When methoxytrimethylsilane adsorbed on amorphous Si3N4 with 4.3 NH2 and 4.3 NH per nm² (1.16 nm² cell) is calculated with rev-vdW-DF2//r²SCAN+rVV10 (remark: not checked against measurements; one patch of a glass that a learned potential made; the slab has a lower form), the molecular E_ads, negative for exothermic adsorption is -0.63 eV. We ran r²SCAN+rVV10 on tricarbonyl(1,3-cyclohexadiene)ruthenium adsorbed on a-HfO₂ with a surface OH coverage of 6.7 per nm² (1.19 nm² cell) (remark: not checked against measurements; one patch of a glass that a learned potential made) and found that its molecular E_ads, negative for exothermic adsorption is -1.05 eV. When phenylphosphonic acid adsorbed on a-SiO₂ with a surface OH coverage of 4.1 per nm² (1.45 nm² cell) is calculated with rev-vdW-DF2//r²SCAN+rVV10 (remark: not checked against measurements; one patch of a glass that a learned potential made; the slab has a lower form), the molecular E_ads, negative for exothermic adsorption is -1.58 eV. We ran rev-vdW-DF2//r²SCAN+rVV10 on MoO2Cl2 adsorbed on a full inhibitor layer of HCOOH (bound by HCOOH → CHO2* + ½ H2; 5.6 per nm²) on clean (100) surface of TiN (1.78 nm² cell) (remark: not checked against measurements) and found that its molecular E_ads, negative for exothermic adsorption is -0.46 eV. We ran r²SCAN+rVV10 on tetrakis(dimethylamido)hafnium adsorbed on a full inhibitor layer of trimethoxy(propyl)silane (bound by Si(nPr)(OMe)3 + H* → SiC5H13O2* + CH4O; 2.0 per nm²), less one molecule per cell, on OH-terminated a-WO₃ (4.1 OH/nm²) as a model for tungsten native oxide (1.46 nm² cell) (remark: not checked against measurements; one patch of a glass that a learned potential made) and found that its molecular E_ads, negative for exothermic adsorption is -1.08 eV. We ran optB88-vdW//r²SCAN+rVV10 on bis(ethylcyclopentadienyl)ruthenium adsorbed on a full inhibitor layer of pentanenitrile (bound by BuCN → C5H8N* + ½ H2; 2.5 per nm²) on clean (0001) facet of Ru (1.57 nm² cell) (remark: not checked against measurements) and found that its molecular E_ads, negative for exothermic adsorption is -1.06 eV. We ran rev-vdW-DF2//r²SCAN+rVV10 on (tert-butyl)phosphine adsorbed on clean Si(100)-p(2×2) with buckled dimers (1.18 nm² cell) (remark: this method missed its lab check on desorption) and found that its molecular E_ads, negative for exothermic adsorption is -1.61 eV. We ran rev-vdW-DF2//r²SCAN+rVV10 on bis(diethylamino)silane adsorbed on a full inhibitor layer of butanethiol (bound by BuSH → C4H9* + S* + ½ H2; 2.7 per nm²), less one molecule per cell, on clean (110) facet of W (1.48 nm² cell) (remark: not checked against measurements) and found that its molecular E_ads, negative for exothermic adsorption is -2.68 eV. When MoO2Cl2 adsorbed on a full inhibitor layer of pivalic acid (bound by tBuCOOH + OH* → C5H9O2* + H2O; 3.6 per nm²), less one molecule per cell, on amorphous Al2O3 with 7.2 OH per nm² (1.11 nm² cell) is calculated with HSE06-D3(BJ)//r²SCAN+rVV10 (remark: not checked against measurements; one patch of a glass that a learned potential made; the slab has a lower form), the molecular E_ads, negative for exothermic adsorption is -1.18 eV. When HfCl4 adsorbed on a full inhibitor layer of trimethoxy(propyl)silane (bound by Si(nPr)(OMe)3 + H* → SiC5H13O2* + CH4O; 2.0 per nm²), less one molecule per cell, on a-TiO₂ with a surface OH coverage of 4.1 per nm² (1.46 nm² cell) is calculated with HSE06-D3(BJ)//r²SCAN+rVV10 (remark: not checked against measurements; one patch of a glass that a learned potential made), the molecular E_ads, negative for exothermic adsorption is -2.09 eV. When TaCl5 adsorbed on a full inhibitor layer of butanethiol (bound by BuSH → C4H9S* + ½ H2; 5.9 per nm²) on clean (110) facet of Mo (1.54 nm² cell) is calculated with rev-vdW-DF2//r²SCAN+rVV10 (remark: not checked against measurements), the molecular E_ads, negative for exothermic adsorption is -0.64 eV. When HfCl4 adsorbed on a full inhibitor layer of butylamine (bound by BuNH2 → C4H10N* + ½ H2; 6.1 per nm²), less one molecule per cell, on bare Cu(111) (1.48 nm² cell) is calculated with r²SCAN+rVV10 (remark: not checked against measurements; the adsorbed precursor has a lower state, perhaps behind a barrier), the molecular E_ads, negative for exothermic adsorption is -0.46 eV. When bis(dimethylamino)dimethylsilane adsorbed on amorphous Ta2O5 with 4.7 OH per nm² (1.27 nm² cell) is calculated with HSE06-D3(BJ)//r²SCAN+rVV10 (remark: not checked against measurements; one patch of a glass that a learned potential made; the slab has a lower form), the molecular E_ads, negative for exothermic adsorption is -1.48 eV.